reaction [Ru(C2H8N2)(H2O)4]²⁺ + C2H8N2 ⇌ [Ru(C2H8N2)2(H2O)2]²⁺ + 2 H2O in aqueous solution, ligand, in any protonation state: ethylenediamine by r²SCAN-D4/SMD//B3LYP-D4 with 12 explicit outer waters (remark: the same calculation in ωB97M-V/SMD missed its lab check; the method's mean absolute error on like measurements is 2.9 log units; a structure keeps a stray imaginary mode) => log₁₀ K_bind (25 °C) 18.5
[Y(C2H4NO2)(H2O)6]²⁺ + C2H4NO2⁻ = [Y(C2H4NO2)2(H2O)4]⁺ + 2 H2O (aqueous), ligand, in any protonation state: glycinate by ωB97M-V/SMD//B3LYP-D4 with no outer waters (remark: this method missed its lab check; the method's mean absolute error on like measurements is 9.3 log units) => log₁₀ K_bind (25 °C) 9.9, ΔG°_rxn(25 °C) -56.6 kJ/mol
[V(H2O)6]³⁺ + C6H5O7³⁻ ⇌ [V(C6H5O7)(H2O)3] + 3 H2O (aq), ligand, in any protonation state: citrate by PBE0-D3(BJ)/SMD//B3LYP-D4 with 12 explicit outer waters (remark: the same calculation in ωB97M-V/SMD missed its lab check; the method's mean absolute error on like measurements is 3.3 log units) => log₁₀ K_bind (25 °C) 17.7
reaction [V(H2O)6]³⁺ + SO4²⁻ ⇌ [V(SO4)(H2O)5]⁺ + H2O in aqueous solution, ligand, in any protonation state: sulfate by ωB97M-V/C-PCM//B3LYP-D4 with no outer waters (remark: the same calculation in ωB97M-V/SMD missed its lab check) => log₁₀ K_bind (25 °C) 30.3
[Ce(H2PO4)(H2O)8]^3+ + H2PO4^- <=> [Ce(H2PO4)2(H2O)7]^2+ + H2O (aqueous), ligand, in any protonation state: phosphate by r²SCAN-D4/SMD//B3LYP-D4 with no outer waters (remark: the same calculation in ωB97M-V/SMD missed its lab check; the method's mean absolute error on like measurements is 10.1 log units) => log₁₀ K_bind (25 °C) 14.3
reaction of [Sn(H3SiO4)(H2O)4]⁺ with H3SiO4⁻ in water yielding dissolved [Sn(H3SiO4)2(H2O)2] plus 2 H2O, ligand, in any protonation state: silicate by DLPNO-CCSD(T)/CBS//B3LYP-D4 plus ωB97M-V/SMD solvation with no outer waters (remark: the same calculation in ωB97M-V/SMD missed its lab check; the method's mean absolute error on like measurements is 9.5 log units) => log₁₀ K_bind (25 °C) 16.7
[Mn(H2O)6]³⁺ + C6H5O7³⁻ ⇌ [Mn(C6H5O7)(H2O)3] + 3 H2O (aq), ligand, in any protonation state: citrate by r²SCAN-D4/SMD//B3LYP-D4 with no outer waters (remark: the same calculation in ωB97M-V/SMD missed its lab check; the method's mean absolute error on like measurements is 10.1 log units) => log₁₀ K_bind (25 °C) 46.9
reaction [Cd(C3H4N2)(H2O)5]²⁺ + C3H4N2 ⇌ [Cd(C3H4N2)2(H2O)4]²⁺ + H2O in aqueous solution, ligand, in any protonation state: pyrazole by LC-ωPBE-D3(BJ)/SMD//B3LYP-D4 with no outer waters (remark: the same calculation in ωB97M-V/SMD missed its lab check; the method's mean absolute error on like measurements is 10.4 log units) => log₁₀ K_bind (25 °C) 2.5
[Ti(H2O)6]^3+ + H2PO4^- <=> [Ti(H2PO4)(H2O)5]^2+ + H2O (aqueous), ligand, in any protonation state: phosphate by ωB97M-V/C-PCM//B3LYP-D4 with no outer waters (remark: the same calculation in ωB97M-V/SMD missed its lab check) => log₁₀ K_bind (25 °C) 15.6
conversion of aqueous [Mn(H3SiO4)(H2O)5]⁺ and H3SiO4⁻ into dissolved [Mn(H3SiO4)2(H2O)4] plus H2O, ligand, in any protonation state: silicate by r²SCAN-D4/SMD//B3LYP-D4 with 12 explicit outer waters (remark: the same calculation in ωB97M-V/SMD missed its lab check; the method's mean absolute error on like measurements is 2.9 log units) => log₁₀ K_bind (25 °C) 1.1
the aqueous equilibrium [Co(H2PO4)2(H2O)4] + H2PO4⁻ ⇌ [Co(H2PO4)3(H2O)3]⁻ + H2O, ligand, in any protonation state: phosphate by r²SCAN-D4/SMD//B3LYP-D4 with 12 explicit outer waters (remark: the same calculation in ωB97M-V/SMD missed its lab check; the method's mean absolute error on like measurements is 2.9 log units) => log₁₀ K_bind (25 °C) -2.4
equilibrium in water between reactants [Au(C2H3N3)(H2O)]⁺ + C2H3N3 and products [Au(C2H3N3)2]⁺ + H2O, ligand, in any protonation state: 1,2,4-triazole by r²SCAN-D4/SMD//B3LYP-D4 with 12 explicit outer waters (remark: the same calculation in ωB97M-V/SMD missed its lab check; the method's mean absolute error on like measurements is 2.9 log units) => log₁₀ K_bind (25 °C) 6.7
the aqueous equilibrium [Hg(H2O)6]²⁺ + C6H5N3 ⇌ [Hg(C6H5N3)(H2O)5]²⁺ + H2O, ligand, in any protonation state: benzotriazole by r²SCAN-D4/SMD//B3LYP-D4 with 12 explicit outer waters (remark: the same calculation in ωB97M-V/SMD missed its lab check; the method's mean absolute error on like measurements is 2.9 log units) => log₁₀ K_bind (25 °C) 3.9
reaction [Cu(H2O)6]²⁺ + C6H18N4 ⇌ [Cu(C6H18N4)(H2O)]²⁺ + 5 H2O in aqueous solution, ligand, in any protonation state: triethylenetetramine by ωB97M-V/SMD//B3LYP-D4 with no outer waters (remark: this method missed its lab check; the method's mean absolute error on like measurements is 9.3 log units) => log₁₀ K_bind (25 °C) 36.9, ΔG°_rxn(25 °C) -210.9 kJ/mol
the aqueous equilibrium [Cu(H2O)4]⁺ + C6H8N3O2⁻ ⇌ [Cu(C6H8N3O2)(H2O)] + 3 H2O, ligand, in any protonation state: L-histidinate by r²SCAN-D4/SMD//B3LYP-D4 with 12 explicit outer waters (remark: the same calculation in ωB97M-V/SMD missed its lab check; the method's mean absolute error on like measurements is 2.9 log units) => log₁₀ K_bind (25 °C) 10.9
aqueous equilibrium [Y(SO4)(H2O)7]⁺ + SO4²⁻ ⇌ [Y(SO4)2(H2O)7]⁻, ligand, in any protonation state: sulfate by ωB97M-V/C-PCM//B3LYP-D4 with no outer waters (remark: the same calculation in ωB97M-V/SMD missed its lab check) => log₁₀ K_bind (25 °C) 14.9